compound, space group, system, functional, remark, P 2p core-electron binding energy shift (ΔCEBE) relative to the pristine lattice [eV]
zinc-blende GaP, F-43m, "vacancy of Ga next to a vacancy of P, charge 0, atom: P with 4 Ga at 2.31 to 2.41 Å, 3.9 Å from the defect", PBEsol ΔSCF on r²SCAN geometries, "such values missed their lab check, which had only other elements; one k-point can split like atoms by about 0.3 eV", 0.33